First-principles data

Formula; Space group; System; Functional; Result
BaCuGe(10-12) slab; P63/mmc; -; r2SCAN; surface energy σ 0.64 J m⁻²
LiAlSi3O8; P-1; -; r2SCAN; "G 39 GPa; Young's modulus (Y) 100 GPa"
CuMg5O6; C2/m; (10-1) surface; r2SCAN; ionization potential (IP) 4.33 eV
Be2B2O5; C2/c; -; r2SCAN; volume per atom 9.4 Å3/atom